Calculated properties

Within LAK on r²SCAN geometries, an O atom (bonded to 1 In, 1 Ga and 2 Zn; 3.08 Å from the defect) at interstitial H (charge +1; as a hydroxyl; nearest metals Ga at 2.5 Å, Zn at 2.7 Å, In at 2.9 Å, Ga at 3.0 Å and In at 3.0 Å) in low-density a-InGaZnO4 model with ρ = 5.24 g·cm⁻³ (remark: such values missed their lab check; a learned potential made the glass; the sign means little, as η is near 1) is found to have a ¹⁷O quadrupolar coupling constant C_Q of -1.69 MHz.
Within transition-state theory on ωB97M-V//r²SCAN+rVV10, MoO2Cl2 adsorbed on a full inhibitor layer of hexamethyldisilazane (bound by SiMe3(NHSiMe3) + H* → SiC3H9* + SiC3H11N; 2.8 per nm²), less one molecule per cell, on amorphous SiO2 with 4.1 OH per nm² (1.45 nm² cell, gas at 10 Pa) (remark: not checked against measurements; one patch of a glass that a learned potential made; the slab has a lower form; with estimated vibrations) is found to have a log10 of the equilibrium fractional coverage by the intact molecule at 400 °C, ignoring reactions of -9.2.
One Xe atom in amorphous SiOCN with 11 at.% H (Si40O40N18C10H14 model) was studied in transition-state theory on rev-vdW-DF2 on r²SCAN+rVV10 geometries (remark: not checked against measurements; the glass is a bond-switching model; uncertain by an order of magnitude or more; a real film may be far more permeable), where its decadic logarithm of the gas permeability coefficient in mol/(m s Pa), low-concentration limit, 200 °C, median of 5 model cells equals -41.4 and its decadic logarithm of the gas permeability coefficient in mol/(m s Pa), low-concentration limit, 400 °C, median of 5 model cells equals -33.4.
Within ωB97M-V/C-PCM//B3LYP-D4 with no outer waters and a literature proton hydration energy, the aqueous half-reaction [Cu(C2H3N3)(H2O)5]²⁺ + e⁻ ⇌ [Cu(C2H3N3)(H2O)2]⁺ + 3 H2O (ligand, in any protonation state: 1,2,3-triazole) (remark: the same calculation in ωB97M-V/SMD missed its lab check) is found to have a standard electrode potential vs SHE of 0.91 V.
Within scalar-relativistic MP2, an isolated neutral He–Ga atom pair (lowest electronic state found, head-on collision, by centre-of-mass energy) (remark: not checked against measurements) is found to have a classical turning point at 1 eV of 1.744 Å, a classical turning point at 3 eV of 1.388 Å, a classical turning point at 10 eV of 1.062 Å, a classical turning point at 30 eV of 0.816 Å, a classical turning point at 100 eV of 0.569 Å and a classical turning point at 300 eV of 0.3749 Å.
Within r²SCAN+rVV10//rev-vdW-DF2, the bond scission of adsorbed WI3 that gives WI2* and I* on tungsten (110) (remark: this method puts whole depositions too far uphill; a bond is so stretched that an adsorbate may be little more than its pieces) is found to have an energy change of the surface reaction, each species adsorbed on its own of -0.46 eV.
Within HISS, one N atom replacing one O atom in amorphous In-Ga-Zn oxide (In:Ga:Zn atomic ratio 1:3:2) (mean over sites) (remark: a learned potential made the glass; not checked against measurements, and a related check on crystals missed; a single hole may be bound too weakly) is found to have a correlation energy U of 0.34 eV.
Within TASK on r²SCAN geometries, Ge (Fd-3m) doped with 0.781 at.% substitutional Si (3.4×10²⁰ cm⁻³) (periodic array of neutral dopants, at the undoped r2SCAN lattice, no spin-orbit coupling, conduction band edge taken at L) (remark: not checked against measurements) is found to have a root-mean-square matrix element for electron scattering by dopants, multiplied by the cell volume, at wavevector transfer 0.96 Å⁻¹ and 0.02 eV from the band edge of 20 eV Å³.